Calculated properties

Q: What does r²SCAN+rVV10//rev-vdW-DF2 give for CH$_3$CHI on Cl-precovered Rh(111) (6.0 Cl/nm²) (supercell area of 1.01 nm²) (remark: the same calculation in rev-vdW-DF2 missed its lab check on clean surfaces; the slab's lower magnetic state isn't used)?
A: The formation energy (against CH4(g), HI(g) and H2(g)) is 0.85 eV.

Task: estimate the optB88-vdW//rev-vdW-DF2 result for Al(CH3) adsorbed on Al-terminated NiAl(100) (remark: the same calculation in rev-vdW-DF2 missed its lab check).
Answer: formation energy (against Al(s), CH4(g) and H2(g)) -0.69 eV

Task: estimate the rev-vdW-DF2 result for atomic H adsorbed on Ni-terminated δ-Ni2Si(100) (axes b < a < c) precovered with 11.5 H per nm² (supercell area of 1.05 nm²) (remark: this method missed its lab check on clean surfaces).
Answer: formation energy (against H2(g)) 0.08 eV and change in adsorption energy from the clean surface (positive if weaker) 0.36 eV

Q: What does rev-vdW-DF2 give for CHOH/Ru(0001) precovered with hfac at a density of 1.3 nm⁻² (1.59 nm² cell, hfac: hexafluoroacetylacetonate) (remark: this method missed its lab check on clean surfaces)?
A: The formation energy (against CH4(g), H2O(g) and H2(g)) is 0.97 eV.

Q: What does optB88-vdW//rev-vdW-DF2 give for cyclo[C(CH3)(NCH3)N(CH3)Si] adsorbed on Ni/Si-terminated NiSi(010) (axes b < a < c) (remark: the same calculation in rev-vdW-DF2 missed its lab check; a bond is so stretched that an adsorbate may be little more than its pieces; some starts fell apart, so it may be short-lived)?
A: The formation energy (against CH4(g), NH3(g), SiH4(g) and H2(g)) is 2.86 eV.

Task: estimate the r²SCAN result for In replacing As near the interface of HfO$_2$ on In-terminated InAs(001) (5.0 Å into the InAs from interface 2, the lower cation-terminated (001) face of InAs against HfO2, at a site bonded to 4 In, Fermi level at the VBM of InAs, against tetragonal In and grey As) (remark: one site in one model; includes a wider rearrangement of the stack; its depth differs with its charge; not checked against measurements).
Answer: formation energy (charge +4) 3.24 eV

Task: estimate the r²SCAN+rVV10//rev-vdW-DF2 result for CF$_2$C(O)CC(CF$_2$)O adsorbed on Al/Cu-terminated η2-CuAl(001) (axes b < c < a) (remark: the same calculation in rev-vdW-DF2 missed its lab check).
Answer: formation energy (against H2O(g), CH4(g), HF(g) and H2(g)) 9.24 eV

Task: estimate the r²SCAN+rVV10 result for a near-interfacial H_i defect in the a-SiO$_2$/single-layer MoS$_2$ heterostructure (0.4 Å into the monolayer MoS2 from interface 1, bonded to 1 O at charge +1, bonded to 1 H at charge -1, Fermi level at the VBM of monolayer MoS2, against H2 molecules) (remark: one site in one model; not checked against measurements).
Answer: formation energy (charge 0) 1.58 eV

Task: estimate the HISS result for an O atom in an interstitial position near the boundary between orthorhombic Hf$_{0.5}$Zr$_{0.5}$O$_2$(100) and amorphous SiO$_2$ (1.2 Å into the amorphous SiO2 from interface 1, bonded to 1 O + 1 Si at charge +2, bonded to 1 Hf + 1 Si at charge -2, Fermi level at the VBM of orthorhombic Hf0.5Zr0.5O2, against O2 molecules) (remark: one site in one model; not converged with the cell's size; not checked against measurements).
Answer: formation energy (charge -2) 6.81 eV

Q: What does r²SCAN give for a Si vacancy near the interface of HfO2/SiO2 on Si0.5Ge0.5(001) strained to Si (7.4 Å into the Si0.5Ge0.5 from interface 1, the upper (001) face of Si0.5Ge0.5 against SiO2, at a site bonded to 4 Si, Fermi level at the VBM of Si0.5Ge0.5, against Si) (remark: one site in one model; the defect moves or rebonds away from this site; its rebonding leaves an atom further out short of a bond; not checked against measurements)?
A: The formation energy (charge -2) is 2.78 eV.

Q: What does RPBE//rev-vdW-DF2 give for NH$_2$N adsorbed on the Ir(100) surface (remark: the same calculation in rev-vdW-DF2 missed its lab check)?
A: The formation energy (against NH3(g) and H2(g)) is 1.51 eV.

Task: estimate the RPBE//rev-vdW-DF2 result for H* on Mo(110) at an acac* precoverage of 1.7 nm⁻² (1.75 nm² cell, acac: acetylacetonate) (remark: the same calculation in rev-vdW-DF2 missed its lab check on clean surfaces; the search may have missed a lower arrangement of the layer).
Answer: formation energy (against H2(g)) -0.68 eV

Task: estimate the HSE06 result for oxygen vacancy near the interface of (0001)-oriented GaN with Al$_2$SiO$_5$ (4.0 Å into the amorphous Al2SiO5 from interface 1, the Ga face, (0001), of GaN against Al2SiO5, at a site bonded to 2 Al + 1 Si, Fermi level at the VBM of GaN, against O2 molecules) (remark: one site in one model; a nearby site is lower; a lower state of another sort isn't counted; not checked against measurements).
Answer: formation energy (charge 0) 6.00 eV

Task: estimate the HSE06 result for a near-interfacial As vacancy in the Al$_2$O$_3$/GaAs(001) heterostructure (Ga-terminated substrate) (1.7 Å into the GaAs from interface 1, the upper cation-terminated (001) face of GaAs against Al2O3, at a site bonded to 4 Ga, Fermi level at the VBM of GaAs, against grey As) (remark: one site in one model; includes a wider rearrangement of the stack; not converged with the cell's size; not checked against measurements).
Answer: formation energy (charge -1) 4.02 eV

Task: estimate the HSE06 (relaxed in HSE06) result for interstitial Cl in amorphous Ga-Zn oxide (Ga:Zn = 2:1) (mean over sites, Fermi level at the conduction band minimum, against ½Cl2) (remark: a learned potential made the glass; not checked against measurements).
Answer: formation energy (charge -1) -1.33 eV

Task: estimate the HISS result for interstitial H near the interface of pseudomorphic Ge on Si(001) (0.0 Å into the Si from interface 1, bonded to 1 Ge + 1 Si at charge +1, bonded to 1 Si at charge -1, Fermi level at the VBM of Ge, against H2 molecules) (remark: one site in one model; not checked against measurements).
Answer: formation energy (charge +1) 1.67 eV, formation energy (charge 0) 2.00 eV and formation energy (charge -1) 1.88 eV

Q: What does HSE06 give for interstitial H near the interface of orthorhombic Hf0.5Zr0.5O2(100) on amorphous Al2O3 (6.5 Å into the orthorhombic Hf0.5Zr0.5O2 from interface 1, bonded to 1 O at charge +1, bonded to 1 Hf + 1 Zr at charge -1, Fermi level at the VBM of orthorhombic Hf0.5Zr0.5O2, against H2 molecules) (remark: one site in one model; the H stays a proton, with its electrons on the stack's own atoms; not checked against measurements)?
A: The formation energy (charge 0) is 2.54 eV.

Task: estimate the RPBE//rev-vdW-DF2 result for SiClN(CH$_3$)$_2$ on the mixed cobalt/silicon-terminated CoSi$_2$ (110) surface (remark: the same calculation in rev-vdW-DF2 missed its lab check).
Answer: formation energy (against CH4(g), NH3(g), SiH4(g), HCl(g) and H2(g)) 1.26 eV

Task: estimate the HSE06 result for an O vacancy near the interface of an Al$_2$O$_3$ and SiO$_2$ bilayer on Si(001), Al$_2$O$_3$ outermost (0.9 Å into the amorphous SiO2 from interface 4, the lower (001) face of Si against SiO2, at a site bonded to 2 Si, Fermi level at the VBM of Si, against O2 molecules) (remark: one site in one model; includes a wider rearrangement of the stack; not converged with the cell's size; not checked against measurements).
Answer: formation energy (charge +1) 7.04 eV

Task: estimate the r²SCAN result for an interstitial C atom close to the interface between SiO$_2$ and 4H-SiC(1$\bar{1}$00) (5.7 Å into the amorphous SiO2 from interface 1, bonded to 1 O + 1 Si at charge +2, bonded to 1 O + 2 Si at charge -2, Fermi level at the VBM of 4H-SiC, against graphite) (remark: one site in one model; includes a wider rearrangement of the stack; its depth differs with its charge; not checked against measurements).
Answer: formation energy (charge +2) 4.11 eV

Q: What does HSE06 give for interstitial-type C defect near the boundary of non-crystalline HfO$_2$ on non-crystalline InGaZn$_4$O$_7$ (1.7 Å into the amorphous InGaZn4O7 from interface 2, bonded to 3 O at charge +4, bonded to 2 O + 1 Zn at charge +2, Fermi level at the VBM of amorphous InGaZn4O7, against graphite) (remark: one site in one model; not converged with the cell's size; not checked against measurements)?
A: The formation energy (charge +4) is -9.89 eV.

Task: estimate the DD-PBE0 result for one F atom replacing one O atom in a-InGaZnO$_4$ at a reduced density of 5.24 g/cm³ (average over sites, Fermi energy at the conduction band bottom, with respect to ½F$_2$ and ½O$_2$) (remark: a learned potential made the glass; not checked against measurements).
Answer: formation energy (charge +1) -0.19 eV

Q: What does r²SCAN+rVV10 give for a near-interfacial H_i defect in the a-Al$_2$O$_3$/single-layer MoS$_2$ heterostructure (0.1 Å into the monolayer MoS2 from interface 2, bonded to 1 O at charge +1, bonded to 1 Al at charge -1, Fermi level at the VBM of monolayer MoS2, against H2 molecules) (remark: one site in one model; includes a wider rearrangement of the stack; not converged with the cell's size; not checked against measurements)?
A: The formation energy (charge 0) is 1.61 eV.

Q: What does rev-vdW-DF2 give for SiH$_2$CH$_3$ on the CH$_3$-modified NbSi$_2$(10$\bar{1}$2) slab (silicon termination, initial CH$_3$ surface density 7.8 per nm²) (supercell area of 1.53 nm²) (remark: this method missed its lab check on clean surfaces; the surface itself rearranges; the layer rearranges into a higher form than its reference, and a lower one may exist; an adsorbed state may be short-lived; may include a further rebuilding of the surface)?
A: The formation energy (against CH4(g), SiH4(g) and H2(g)) is 0.22 eV and the change in adsorption energy from the clean surface (positive if weaker) is 1.07 eV.